At the PBEsol+DMFT level, Cu2 Fe1 Pt1(110) surface (P4mm, tetragonal) (3.8 Å thick layer) shows a largest lasting moment of a d shell in the paramagnet of 2.817 μB and a largest instantaneous moment of a d shell of 2.945 μB.
According to PBEsol+DMFT, Co1 Pt5(100) surface (Cmmm, orthorhombic) (7.7 Å thick layer) has a largest lasting moment of a d shell in the paramagnet of 1.922 μB and a largest instantaneous moment of a d shell of 2.036 μB.
According to PBEsol+DMFT, RhNiCu2 (R-3m) has a largest lasting moment of a d shell in the paramagnet of 0.321 μB, a largest instantaneous moment of a d shell of 1.247 μB and a mass enhancement of the quasiparticles of 1.628.
At the PBEsol+DMFT level, the (110) surface of RuFeAl2 (Fm-3m) (6.2 Å film) shows a largest lasting moment of a d shell in the paramagnet of 1.955 μB, a largest instantaneous moment of a d shell of 2.348 μB and a mass enhancement of the quasiparticles of 3.237.
At the PBEsol+DMFT level, a substitutional Co dopant (site 1 of 2) in 2H graphite (C) (6.25% Co substitution) shows a largest lasting moment of a d shell in the paramagnet of 0.316 μB and a largest instantaneous moment of a d shell of 1.419 μB.
At the PBEsol+DMFT level, Nb substituting for Hf (site 1 of 2) in Hf3SnS8 (P2/m) (1 in 6) shows a largest lasting moment of a d shell in the paramagnet of 0.258 μB and a largest instantaneous moment of a d shell of 1.636 μB.
At the PBEsol+DMFT level, the (110) surface of Co2NiAg (P4mm) (5.5 Å film) shows a largest lasting moment of a d shell in the paramagnet of 1.538 μB, a largest instantaneous moment of a d shell of 1.841 μB and a mass enhancement of the quasiparticles of 3.866.
According to PBEsol+DMFT, the (11-20) surface of CrTi2MoN4 (P3m1) (4.2 Å film) has a largest lasting moment of a d shell in the paramagnet of 0.552 μB, a largest instantaneous moment of a d shell of 1.984 μB and a mass enhancement of the quasiparticles of 1.362.
At the PBEsol+DMFT level, TiWRu6Al4 (Pmmm) shows a largest lasting moment of a d shell in the paramagnet of 0.071 μB, a largest instantaneous moment of a d shell of 1.523 μB and a mass enhancement of the quasiparticles of 1.117.
At the PBEsol+DMFT level, the (111) surface of NbW (Fd-3m) (7.4 Å film) shows a largest lasting moment of a d shell in the paramagnet of 0.219 μB, a largest instantaneous moment of a d shell of 1.803 μB and a mass enhancement of the quasiparticles of 1.092.
According to PBEsol+DMFT, NbIrPb (F-43m) has a largest lasting moment of a d shell in the paramagnet of 0.000 μB and a largest instantaneous moment of a d shell of 1.711 μB.
According to PBEsol+DMFT, double perovskite NaLa₂RuO₆ (remark: not the ground state) has a largest lasting moment of a d shell in the paramagnet of 2.361 μB and a largest instantaneous moment of a d shell of 2.675 μB.